Simulation summary

tetragonal P42/nmc ZrO₂ with Sc substituting 6.25% of the cation sites and charge-compensating vacancies on 1.56% of the O sites (lattice-matched to the polar phase's (111) plane under +2% biaxial strain, own minimum-energy orientation, cation disorder from a single Zr₃₀Sc₂O₆₃ SQS) was studied in LDA (remark: not checked against measurements; the tetragonal cell is distorted, and is tetragonal only on average), where its shortest pseudocubic lattice parameter equals 5.059 Å, its intermediate axis length of the pseudocubic unit cell equals 5.077 Å and its largest of the three pseudocubic cell lengths equals 5.159 Å.
Within PBEsol, orthorhombic antipolar ZrO₂ (space group No. 61, Pbca) containing magnesium on 3.12% of its cation sites and charge-balancing oxygen vacancies on 1.56% of its O sites (lattice-matched to the polar phase's (001) plane under +1% biaxial strain, own minimum-energy orientation, cation disorder from a single Zr₃₁MgO₆₃ SQS) (remark: not checked against measurements) is found to have a shortest pseudocubic lattice parameter of 4.987 Å, an intermediate axis length of the pseudocubic unit cell of 5.099 Å and a largest of the three pseudocubic cell lengths of 5.300 Å.
Within LDA, monoclinic P21/c HfO₂ with 6.25% cation-site Gd doping and 1.56% of O sites vacant for charge compensation (lattice-matched to the polar phase's (111) plane under +1% biaxial strain, own minimum-energy orientation, cation disorder from a single Hf₃₀Gd₂O₆₃ SQS) (remark: not checked against measurements; the monoclinic phase is strongly distorted) is found to have a shortest pseudocubic lattice parameter of 5.052 Å, an intermediate axis length of the pseudocubic unit cell of 5.144 Å and a largest of the three pseudocubic cell lengths of 5.344 Å.
m-phase Hf₀.₅Zr₀.₅O₂ (P21/c) containing aluminum at 3.12% and tantalum at 3.12% of all cations (unstressed, disorder represented by a single Hf₁₅Zr₁₅AlTaO₆₄ quasirandom cell) was studied in PBEsol (remark: not checked against measurements), where its shortest pseudocubic lattice parameter equals 5.099 Å, its intermediate axis length of the pseudocubic unit cell equals 5.165 Å and its largest of the three pseudocubic cell lengths equals 5.284 Å.
tetragonal P42/nmc HfO₂ with Ca substituting 3.12% of the cation sites and charge-compensating vacancies on 1.56% of the O sites (lattice-matched to the polar phase's (111) plane under +2% biaxial strain, own minimum-energy orientation, cation disorder from a single Hf₃₁CaO₆₃ SQS) was studied in r2SCAN (remark: not checked against measurements; the tetragonal cell is distorted, and is tetragonal only on average), where its shortest pseudocubic lattice parameter equals 5.097 Å, its intermediate axis length of the pseudocubic unit cell equals 5.105 Å and its largest of the three pseudocubic cell lengths equals 5.224 Å.
Within PBEsol, P42/nmc tetragonal ZrO₂ containing 6.25% cerium on the metal sites (lattice-matched to the polar phase's (001) plane under +2% biaxial strain, own minimum-energy orientation, cation disorder from a single Zr₃₀Ce₂O₆₄ SQS) (remark: not checked against measurements; the tetragonal cell is distorted, and is tetragonal only on average) is found to have a shortest pseudocubic lattice parameter of 5.152 Å, an intermediate axis length of the pseudocubic unit cell of 5.179 Å and a largest of the three pseudocubic cell lengths of 5.379 Å.
Within PBEsol, Al/Ta co-doped tetragonal HfO₂ (P42/nmc) with 6.25% Al and 6.25% Ta on the cation sites (lattice-matched to the polar phase's (001) plane under +2% biaxial strain, own minimum-energy orientation, cation disorder from a single Hf₂₈Al₂Ta₂O₆₄ SQS) (remark: not checked against measurements; the tetragonal cell is distorted, and is tetragonal only on average) is found to have a shortest pseudocubic lattice parameter of 5.018 Å, an intermediate axis length of the pseudocubic unit cell of 5.080 Å and a largest of the three pseudocubic cell lengths of 5.334 Å.
Within r2SCAN+rVV10, monoclinic (P21/c) ZrO2 with Al on 3.12% of the cation sites and Ta on 3.12% of the cation sites (stress-free, one quasi-random Zr30AlTaO64 cell) (remark: not checked against measurements) is found to have a shortest pseudocubic lattice parameter of 5.115 Å, an intermediate axis length of the pseudocubic unit cell of 5.199 Å and a largest of the three pseudocubic cell lengths of 5.296 Å.
gadolinium–scandium co-doped tetragonal ZrO₂ (P42/nmc), on 6.25% and 6.25% of cation sites respectively, with 3.12% of O sites vacant as compensation (unstressed, disorder represented by a single Zr₂₈Gd₂Sc₂O₆₂ quasirandom cell) was studied in HSE06 (remark: not checked against measurements; the tetragonal cell is distorted, and is tetragonal only on average), where its shortest pseudocubic lattice parameter equals 5.112 Å, its intermediate axis length of the pseudocubic unit cell equals 5.130 Å and its largest of the three pseudocubic cell lengths equals 5.133 Å.
Within r2SCAN+rVV10, tetragonal P42/nmc ZrO₂ with Y substituting 6.25% of the cation sites and charge-compensating vacancies on 1.56% of the O sites (lattice-matched to the polar phase's (111) plane under -1% biaxial strain, own minimum-energy orientation, cation disorder from a single Zr₃₀Y₂O₆₃ SQS) (remark: not checked against measurements) is found to have a shortest pseudocubic lattice parameter of 5.081 Å, an intermediate axis length of the pseudocubic unit cell of 5.092 Å and a largest of the three pseudocubic cell lengths of 5.187 Å.
Within PBEsol, orthorhombic antipolar HfO₂ (space group No. 61, Pbca) containing strontium on 3.12% of its cation sites and charge-balancing oxygen vacancies on 1.56% of its O sites (unstressed, disorder represented by a single Hf₃₁SrO₆₃ quasirandom cell) (remark: not checked against measurements) is found to have a shortest pseudocubic lattice parameter of 4.997 Å, an intermediate axis length of the pseudocubic unit cell of 5.074 Å and a largest of the three pseudocubic cell lengths of 5.233 Å.
Within PBEsol, tetragonal P42/nmc ZrO₂ with Ca substituting 6.25% of the cation sites and charge-compensating vacancies on 3.12% of the O sites (lattice-matched to the polar phase's (001) plane under -2% biaxial strain, own minimum-energy orientation, cation disorder from a single Zr₃₀Ca₂O₆₂ SQS) (remark: not checked against measurements) is found to have a shortest pseudocubic lattice parameter of 4.977 Å, an intermediate axis length of the pseudocubic unit cell of 5.102 Å and a largest of the three pseudocubic cell lengths of 5.177 Å.